Computed values

Q: What does DFT (PBEsol) give for indium incorporated on the magnesium sublattice (13-fold site) in Mg6RhAg (space group C2/m) (1 in 24)?
A: The density of states within about 0.4 eV of the Fermi level is 0.325 states/eV per atom.

Task: estimate the DFT (LDA) result for the (10-11) surface plane of Au2AgSn4 (space group R-3m) (3.9 Å film).
Answer: work function 4.5 eV

Task: estimate the DFT (r2SCAN) result for a neutral germanium antisite on the gallium site in V5GaGe2 (space group C2/c) (32-atom cell).
Answer: mean outward shift of the defect site's first shell of neighbours -0.008 Å and largest shift of a host atom 0.020 Å

Q: What does DFT (PBEsol) give for a neutral yttrium monovacancy in Y2MnIr4Si3 (space group P-4m2) (30-atom cell) (remark: not the ground state)?
A: The density of states within about 0.4 eV of the Fermi level is 0.590 states/eV per atom, the spin polarisation near the Fermi level is -10.93 %, the net spin moment of the cell is 6.344 μB and the largest spin moment on one atom is 2.176 μB.

Task: estimate the SevenNet-l3i5 (machine-learned potential) result for Ta6FeGa2 (space group P-62m).
Answer: volume 17 Å³/atom

Task: estimate the WC result for Ta3InB2 (space group P63/mmc).
Answer: density of states within about 0.4 eV of the Fermi level 0.295 states/eV per atom

Task: estimate the PET-OMAD-S (machine-learned potential) result for the (11-20) surface of SrRhZnIn (space group R3m) (6.6 Å film).
Answer: surface energy 0.9 J/m2

Task: estimate the DFT (r2SCAN) result for a neutral scandium monovacancy in YSc2Pt9 (space group P4/mmm) (24-atom cell).
Answer: density of states within about 0.4 eV of the Fermi level 0.745 states/eV per atom

Q: What does WC give for BeSnPAs (space group I212121)?
A: The calculated widest gap near the Fermi level is 0.680 eV and the calculated gap between filled and empty levels is 0.680 eV.

Task: estimate the PET-OMat-S (machine-learned potential) result for HfZrAsP (space group P-6m2).
Answer: elastic constant C44 120.2 GPa, Poisson's ratio (Hill average) 0.250, longitudinal speed of sound in a polycrystal 5.429 km/s, transverse speed of sound in a polycrystal 3.133 km/s and elastic Debye temperature 386.7 K

Task: estimate the rVV10 result for a two-dimensional (2D) nanosheet of HfTaSe2Te2 (space group C2/m) (2 layers).
Answer: cleavage energy 0.5 J/m2

Q: What does DFT (r2SCAN) give for ordered InTe0.5Se0.5 (space group R-3m)?
A: The energy of formation is -0.5 eV/atom.

Q: What does hybrid DFT (HSE06) give for a neutral tellurium antisite on the zinc site (site 2 of 2) in ordered Hg0.5Zn0.5Te (space group C222) (24-atom cell)?
A: The calculated widest gap near the Fermi level is 0.665 eV and the calculated gap between filled and empty levels is 0.665 eV.

Task: estimate the DFT (r2SCAN) result for a neutral lead antisite on the tellurium site (site 1 of 2) in Pb3CdSeTe3 (space group Pmmm) (32-atom cell) (remark: doubtful: the moment doesn't fit the electron count, so bands are partly filled on this k-mesh).
Answer: calculated gap between filled and empty levels 0.000 eV

Q: What does hybrid DFT (HSE06) give for Si substituting for Sb in Au2Sb (space group P63/mmc) (1 in 8)?
A: The density of states within about 0.4 eV of the Fermi level is 0.308 states/eV per atom.

Q: What does hybrid DFT (HSE06) give for phosphorus incorporated on the tellurium sublattice (next to 6 Sn) in PbSnSeTe (space group R-3m) (1 in 8)?
A: The calculated gap between filled and empty levels is 0.000 eV.

Task: estimate the MACE-MPA-0 (machine-learned potential) result for Ti4CuAg11 (space group Pm-3m).
Answer: energy of formation 0.1 eV/atom

Q: What does DFT (r2SCAN) give for Pt6Ni5Al (space group C2/m)?
A: The net moment is 0.5 μB/atom.

Task: estimate the PET-OMat-S (machine-learned potential) result for Nb4Pd9Pt3 (space group Cm).
Answer: energy of formation -0.5 eV/atom

Q: What does MACE-MPA-0 (machine-learned potential) give for chlorine incorporated on the selenium sublattice (site 1 of 2) in Zr6C2NSe3 (space group C2/m) (1 in 9)?
A: The substitution energy is 0.4 eV.

Q: What does DFT (PBEsol) give for the (001) surface plane of Fe8Al2Si (space group C2/m) (15.8 Å film)?
A: The net moment is 1.2 μB/atom.

Task: estimate the HISS result for the (11-20) surface plane of Al2B3P4As (space group R3m) (3.5 Å film).
Answer: calculated smallest direct gap 1.925 eV

Task: estimate the DFT (PBEsol) result for bromine incorporated on the tellurium sublattice (site 1 of 2) in Y8GeP3Te4 (space group R-3m) (1 in 8).
Answer: density of states within about 0.4 eV of the Fermi level 0.340 states/eV per atom

Q: What does DFT (PBEsol) give for hafnium incorporated on the zirconium sublattice (site 1 of 2) in ZrPdAs (space group P63/mmc) (1 in 16)?
A: The substitution energy is 0.5 eV.